Computed values

Task: estimate the r²SCAN result for ZnCu₂SiTe₃S (Pc, No. 7).
Answer: calculated band gap Eg 0.7 eV

Q: What does GGA-PBEsol give for K₂MgPbI₆ (Fm-3m, No. 225)?
A: The calculated band gap Eg is 2.0 eV.

Q: What does DD-RSH-CAM give for Mg2HgZnS4 (Cm) (-1.5% biaxial strain in the (010) plane)?
A: The calculated band gap Eg is 3.1 eV.

Q: What does TM give for HfTiVTe6 (P3m1) (-0.8% biaxial strain in the (0001) plane)?
A: The calculated band gap Eg is 0.0 eV.

Task: estimate the DD-r2SCANH result for Ba₄YAsO₈ (Cmmm, No. 65).
Answer: calculated band gap Eg 5.6 eV

Task: estimate the optPBE-vdW result for C₄H₆O₂ (Fdd2, No. 43).
Answer: calculated band gap Eg 4.8 eV

Task: estimate the WC result for In₄N₃P (Cm, No. 8).
Answer: calculated band gap Eg 0.0 eV

Task: estimate the GW (G0W0@HSE06) result for YAuOS (Cmme, No. 67) (on the lattice of LaAuOS).
Answer: calculated band gap Eg 1.2 eV

Q: What does rVV10 give for AuScBrI3 (P1)?
A: The calculated band gap Eg is 1.6 eV.

Task: estimate the HSE result for YMnC2 (Cmcm) (spins up-down-up-down).
Answer: calculated band gap Eg 0.0 eV

Task: estimate the HSE result for MgZnSiAl₂ (I4mm, No. 107) (+3% uniaxial strain along [110]).
Answer: calculated band gap Eg 0.0 eV

Q: What does HSE give for BaCaAl₄Se₄Te₄ (C222, No. 21) (-0.75% uniaxial strain along [010])?
A: The calculated band gap Eg is 2.8 eV.

Q: What does vdW-DF2 give for wurtzite-stannite CZGeSe (-0.8% biaxial strain in the (100) plane)?
A: The calculated band gap Eg is 0.0 eV.
Experimentally, unstrained Cu2ZnGeSe4 (phase not stated) has a band gap of 1.63 eV (direct).

Q: What does HSE give for Zr₃Ni₄Ge₂Si₂ (Immm, No. 71)?
A: The calculated band gap Eg is 0.0 eV.

Task: estimate the GGA-PBEsol result for MgMoN2 (P63/mmc) (+0.5% uniaxial strain along [11-20]).
Answer: calculated band gap Eg 0.7 eV

Q: What does DFT-LDA give for AgPbOBr (P4/nmm, No. 129) (at 4 GPa)?
A: The calculated band gap Eg is 0.4 eV.

Task: estimate the HSE06+D3(BJ) result for CdTe (Pnma).
Answer: calculated band gap Eg 1.8 eV
In experiments on CdTe (F-43m), the band gap is 1.4 eV (298 K, direct).

Task: estimate the HSE result for Pb₂Hg₂SSe₃ (P3m1, No. 156).
Answer: calculated band gap Eg 1.0 eV

Task: estimate the GW (G0W0@r2SCAN) result for CdPb4S4Se (R3m) (+2.25% uniaxial strain along [11-20]).
Answer: calculated band gap Eg 0.9 eV

Q: What does PBEsol+DMFT give for MgIrRhAl (F-43m, No. 216) (+1% biaxial strain in the (001) plane)?
A: The calculated band gap Eg is 0.0 eV.

Q: What does PBEsol+DMFT give for cobalt dinitride (P2₁/c, No. 14) (on the lattice of IrN2)?
A: The calculated band gap Eg is 0.0 eV.

Q: What does HSE06+D3(BJ) give for C₄H₃Cl₂NS (P2₁/c, No. 14) (at 3 GPa)?
A: The calculated band gap Eg is 3.9 eV.

Task: estimate the HSE result for Li₂BaPH (Cmcm, No. 63).
Answer: calculated band gap Eg 1.9 eV

Q: What does GGA-PBEsol give for Nb2Ta5 (R-3m)?
A: The calculated band gap Eg is 0.0 eV.